| compound | symmetry | system | theory | remark | result |
|---|---|---|---|---|---|
| single O atom inserted into amorphous Ti42Si8N50 | - | in one cell, at the highest saddle of the easiest endless path, with nearby atoms Ti 2.01, Si 2.02, Ti 2.03 Å away, without zero-point energy | RPBE on rescaled r2SCAN geometries | not checked against measurements; for H in metallic glasses such barriers are mostly above the measured ones; a learned potential made the glass | energy barrier to permeation per permeating atom measured from gas-phase O2 (S = 1) -2.11 eV; activation energy for diffusion Q_d 1.76 eV |
| a-HfO2 with an OH site density of 6.7 sites/nm² | - | tetrakis(dimethylamido)hafnium adsorbed on a full inhibitor layer of ethanethiol (bound by EtSH + OH* → C2H5S* + H2O; 3.3 per nm²), less one molecule per cell,, in-plane cell area 1.19 nm² | transition-state theory on r2SCAN+rVV10 | not checked against measurements; one patch of a glass that a learned potential made; with estimated vibrations | activation energy of non-dissociative desorption at 250 °C (Arrhenius) 1.14 eV; log10 of the prefactor of molecular desorption in s⁻¹ at 250 °C 19.1; lg(k_des/s⁻¹), molecular desorption, T = 150 °C 5.5; lg(k_des/s⁻¹), molecular desorption, T = 250 °C 8.1; lg(k_des/s⁻¹), molecular desorption, T = 350 °C 9.9 |
| hexagonal elemental ruthenium (Ru) | P63/mmc, #194 | N–N interstitial–interstitial complex, 96-atom host supercell | PBEsol on rescaled r2SCAN geometries | not checked against measurements; may not be converged with the k-mesh | binding energy of the lowest-energy configuration found (positive = attractive) 0.007 eV |
| tetragonal vanadium trialuminide (Al3V) | I4/mmm, #139 | off-stoichiometric, +0.2 at.% Al, Strukturbericht D0_22 | PBEsol + transition-state theory with r2SCAN vibrations | the same calculation in r2SCAN missed its lab check on diffusion in compounds; a lower path may exist | E_a(Al, ⊥ c, 300 °C) for net transport, non-tracer 2.91 eV; base-10 logarithm of the in-plane (basal) diffusion coefficient of Al for net transport rather than tracer motion, in cm²/s, at 100 °C -39.5; base-10 logarithm of the in-plane (basal) diffusion coefficient of Al for net transport rather than tracer motion, in cm²/s, at 300 °C -25.8; base-10 logarithm of the in-plane (basal) diffusion coefficient of Al for net transport rather than tracer motion, in cm²/s, at 400 °C -22.0 |
| HNMe2 adsorbed on bare wurtzite ZnO(10-10) | - | non-dissociative adsorption, θ = 0.75 nm⁻² | rev-vdW-DF2//r2SCAN+rVV10 | - | E_ads (negative for stable adsorption) -1.60 eV |
| 2×1-reconstructed Si(100) with each dimer atom terminated by one H | - | reaction Si-H* + HfCp(NMe2)3 → Si-NMe2* + HfH(C5H5)(NMe2)2 (ligand's swap with surface hydrogen), in-plane supercell area 1.18 nm² | ωB97M-V//r2SCAN+rVV10 | not checked against measurements; a lower path may exist | transition-state energy relative to the adsorbed state 1.23 eV; transition state energy with respect to the isolated reactants 0.41 eV; reverse activation barrier measured from the adsorbed final state 0.92 eV; overall activation energy, largest rise from any state to a later one, with desorption included 1.23 eV |
| amorphous SiO2 with 4.1 OH per nm² | - | band of the Si-O stretch of O bonded to Hf and Si (one mode per cell) at the reacting site before the step O-H* + O-Hf(NEtMe)3* → (O)2Hf(NEtMe)2* + HNEtMe (earlier: Hf(NEtMe)4 binds at O-H and loses NEtMe as HNEtMe), 1.5 nm² cell | r2SCAN+rVV10 | not checked against measurements; one small patch, and a learned potential made the glass | I_IR per cell (E ⊥ surface) 250 km/mol |
| isolated slab with 4 metal-atom layers built from bulk ferroelectric Pca21 Hf0.5Zr0.5O2 in the (101) orientation | - | P ∥ c, alt. Hf/Zr planes, 1×2 cell, 1 O²⁻ per 74 Å² relocated from (−) face to (+) face | r2SCAN+rVV10 | not checked against measurements; it may have no barrier to the lower form; only metastable | surface energy γ (mean of both faces) 2.0 J m-2; excess energy over the monoclinic bulk crystal (space group P21/c) 1209.7 meV per cation; energy of the modified slab minus that of the bare slab, per pair of charges added to the faces -0.313 eV; E_rel with respect to the lowest minimum located for this film 27 meV per cation; vacuum level of the positively polarized surface relative to the negatively polarized surface 0.17 eV; ionisation potential shift relative to the clean slab (measured from the bulk valence band maximum, averaged over the two faces) 0.24 eV |
| the reaction AlH(CH3)2* → Al(CH3)2* + H* on Al/Ni-terminated NiAl(110) precovered with 12.8 Al per nm² | - | 0.94 nm² cell | rev-vdW-DF2 | this method missed its lab check on clean surfaces' barriers; an adsorbed state may be short-lived; the surface itself rearranges; the top lies below the separated reactants or products | reverse reaction barrier with respect to separately adsorbed products -0.04 eV |
| wurtzite Al0.75Sc0.25N alloyed with La at 8.33% of the cation sites | - | (0001) film, biaxial strain ε = +1%, one quasi-random cation arrangement in an Al32Sc12La4N48 cell | LDA | not checked against measurements | c-axis longitudinal speed of sound under open-circuit conditions 8.16 km s⁻¹ |
| gaseous InH3(SMe2)⁺ | - | doublet, in loosely held pieces, cation of: (dimethyl sulfide)trihydridoindium | ωB97X-D3(BJ) | DFT may falsely share the charge between the ion's pieces | Hirshfeld charge of the indium atom 0.56 e; Hirshfeld spin density on In 0.36 |
| a-TiO2 with an OH site density of 4.1 sites/nm² | - | reaction O-H* + Ru(EtCp)2 → O-Ru(EtCp)* + EtCpH (Ru(EtCp)2 = bis(ethylcyclopentadienyl)ruthenium) at a full inhibitor layer of bis(dimethylamino)dimethylsilane (bound by SiMe2(NMe2)2 + H* → SiC4H12N* + C2H7N; 2.0 per nm²), in-plane cell area 1.46 nm² | optB88-vdW//r2SCAN+rVV10 | not checked against measurements; one patch of a glass that a learned potential made | reaction energy from the separated reactants to the adsorbed products 0.62 eV; overall reaction energy, separated reactants to separated products 1.60 eV |
| the reaction CH3CH* → CH3* + CH* on Si-terminated TaSi2(10-12) | - | - | harmonic transition-state theory on r2SCAN+rVV10//rev-vdW-DF2 | the same calculation in rev-vdW-DF2 missed its lab check on barriers | log10 of the forward rate constant in s⁻¹ at 200 °C -4.9; log10 of the forward rate constant in s⁻¹ at 300 °C -1.7; log10 of the forward rate constant in s⁻¹ at 400 °C 0.6; log₁₀(k_−1/s⁻¹), reverse step, per site with θ = 1 for each reacting adsorbate, T = 300 °C -7.6 |
| hydroxylated rutile SnO2(110), with 4.7 terminal OH and 4.7 bridging OH per nm² | - | reaction OH* + BuSH → SBu* + H2O (BuSH = butanethiol), 1.29 nm² cell, gas at 10 Pa | transition-state theory on r2SCAN+rVV10 | not checked against measurements; sensitive to the slab's thickness | E_a for desorption of the gaseous product (Arrhenius, 250 °C) 0.48 eV; log10 A (s⁻¹) for desorption of the gaseous product at 250 °C 15.6; decadic logarithm of the rate constant for release of the gaseous product from the surface in s⁻¹ at 250 °C 10.9 |
| amorphous InGaZnO4 of low density (4.75 g/cm³) | - | In atom (neighbours O at 2.09, 2.09, 2.14, 2.16 and 2.52 Å; nearest metal Ga at 3.12 Å; 2.36 Å from the defect) at an O vacancy holding one H (charge 0; as H on metal; the missing O was bonded to 2 In and 1 Ga; nearest metals Ga at 1.8 Å, In at 2.2 Å, In at 2.4 Å, Ga at 3.3 Å and Zn at 3.3 Å) | LAK on r2SCAN geometries | a learned potential made the glass; it may ionize in a larger cell; this form is never the stable one in HSE06 | s-orbital spin population in the atom's PAW sphere 0.024 electrons; p contribution to the atom's net spin in its projector augmented-wave (PAW) sphere 0.007 electrons; d-orbital spin population in the atom's PAW sphere 0.002 electrons |
| gas-phase silyl group transfer between TaF5 and SiH4 producing Ta(SiH3)F4 and HF | - | - | transition-state theory with Eckart tunneling on PBE0-D3(BJ)//ωB97X-D3(BJ) | not checked against measurements | log₁₀ of the rate coefficient in cm³ molecule⁻¹ s⁻¹ at 100 °C in the high-pressure limit -36.6; log₁₀ of the rate coefficient in cm³ molecule⁻¹ s⁻¹ at 200 °C in the high-pressure limit -31.4; log₁₀ of the rate coefficient in cm³ molecule⁻¹ s⁻¹ at 300 °C in the high-pressure limit -28.0; log₁₀ of the rate coefficient in cm³ molecule⁻¹ s⁻¹ at 400 °C in the high-pressure limit -25.5 |
| rearranged form of amorphous Si3N4 with F and NH, after replacing 3.4 N per nm² by 3 F each | - | reaction N(surface) + 3/2 F2(g) → 3 F(surface) + 1/2 N2(g), 1.16 nm² cell | r2SCAN+rVV10 | not checked against measurements; a rebuilt layer, which a real surface needn't reach; its edge-sharing tetrahedra may be unusually reactive; one patch of a glass that a learned potential made | ΔE_r averaged over coverage from 0 to this value -11.38 eV |
| aqueous conversion of [Al(C4H2O4)(H2O)4]⁺ (octahedral, singlet, ligand bound by 2 carboxyl O) to [Al(C4H3O4)(OH)(H2O)4]⁺ (octahedral, singlet, ligand bound by 1 carboxyl O, protonated at carboxyl O) | - | balanced by liquid water; ligand, in any protonation state: maleate | r2SCAN-D4/SMD//B3LYP-D4 with no outer waters | not checked against measurements | change in standard Gibbs free energy at 25 °C 9.1 kJ mol⁻¹ |
| scission of surface-bound Al(C2H5)F into surface-bound AlF and C2H5 on the Al/Rh termination of RhAl(110) | - | - | r2SCAN+rVV10//rev-vdW-DF2 | the same calculation in rev-vdW-DF2 missed its lab check | activation energy from the adsorbed reactant 0.56 eV |
| Ge(100)-(2×1), with one H on each dimer atom | - | reaction Ge-H* + GeH4 → Ge-GeH3* + H2, 1.28 nm² cell | r2SCAN+rVV10 | other bonds change too | length of the new Ge-Ge bond in the product 2.42 Å |
| a-SiC:H (42 at.% H, Si40C44H60) | - | one Ne atom, at the minimum-energy site of one simulation cell, centre 2.37 Å from the closest atom of the guest-free glass, closest contact Ne···H = 2.42 Å | r2SCAN on r2SCAN+rVV10 geometries | not checked against measurements; the glass is a bond-switching model | incorporation energy relative to the isolated gas species (negative if bound) -0.01 eV |
| cubic carborundum (SiC) | F-43m, #216 | Sc substituting for Si at the (110) antiphase boundary, after shear displacement parallel to the boundary plane, starting from the ideal structure, defect charge q = -1 | r2SCAN | - | nearest-neighbor distance of Sc on the site nearest the fault plane 2.092 Å; distance between Sc and its closest neighboring atom, far from the fault 2.102 Å |
| gas-phase dissociative electron attachment e⁻ + CuH(hfac) → CuH + hfac⁻ | - | hfac: hexafluoroacetylacetonato | PBE0-D3(BJ)//ωB97X-D3(BJ) | not checked against measurements | thermodynamic energy threshold E_thr at 0 K -1.15 eV |
| Al2O3/Al0.25Ga0.75N(0001) interface | - | Ga atom (bonded to 3 N at 2.02 to 2.04 Å and 1 Al at 2.61 Å; 1.5 Å from the defect's centre; 0.7 Å into the Al0.25Ga0.75N from the interface at the Ga face (0001) of Al0.25Ga0.75N) at an O vacancy (charge 0; 0.8 Å into the amorphous Al2O3 from the interface at the Ga face (0001) of Al0.25Ga0.75N) in a stack | HSE06 ΔSCF | atoms' shifts narrowly missed their lab check; one small model of the interface; the glass has partly ordered | Ga 2p BE shift vs. the same atom without the defect -0.54 eV |